An O atom (bonded to 3 In and 1 Zn; 3.43 Å from the defect) at an O vacancy holding two H (charge +2; as one H on metal and a hydroxyl; the missing O was bonded to 1 In and 2 Ga; nearest metals Ga at 1.9 Å, Ga at 2.1 Å, In at 2.3 Å, Zn at 2.9 Å and Zn at 3.1 Å) in amorphous InGaZnO4 was studied in LAK on r2SCAN geometries (remark: such values missed their lab check; a learned potential made the glass; includes a lasting rearrangement of the glass), where its electric quadrupole coupling constant C_Q of the O-17 nucleus equals -2.62 MHz.